Simulation summary

We ran r²SCAN on Zr2Co3Ni4 in Fmmm, no. 69 and found that its formation energy is -0.32 eV/atom.